compound; system; functional; remark; electron Schottky barrier height with polarization pointing away from the interface [eV]; electron injection barrier at the electrode to which the polarization points [eV]; p-type SBH (polarization away from the interface) [eV]; p-type Schottky barrier with polarisation pointing towards the interface [eV]
shorted FeCAP made of (001)-oriented Pca21 Hf0.5Zr0.5O2 and W(110) electrodes; 8 cation layers thick, ordered alloy, bcc W strained to match the film, abrupt single-domain model, polarization referenced to cubic fluorite, top interface with all outermost cations replaced by La and 1/2 O removed per outermost cation, polarization pointing toward that interface; LDA on r²SCAN+rVV10 geometries; the same calculation in HSE06 missed its lab check; 1.20; 1.25; 2.78; 2.73
a shorted capacitor of polar (Pca21) Hf0.5Zr0.5O2 (001) between Ru(0001) electrodes; 8 cation planes thick, ordered alloy, hcp Ru strained to fit the film, abrupt single-domain model, polarization counted from cubic fluorite; HSE06 band edges on the r²SCAN+rVV10 line-up; "this method missed its lab check; the electrode is strained by up to 5.9%"; 2.56; 2.77; 3.22; 3.01